Within r²SCAN on r²SCAN+rVV10 geometries, a freestanding rutile-type TiO₂ (P42/mnm) nanosheet with (110) faces and a thickness of 4 cation layers (2 adsorbed H₂O per face in a 2×1 cell (38 Å²)) (remark: not checked against measurements; these methods wrongly put other TiO2 phases below rutile) is found to have an energy relative to the bulk rutile (P42/mnm) phase and free H2O at 0 K of -65.4 meV per cation.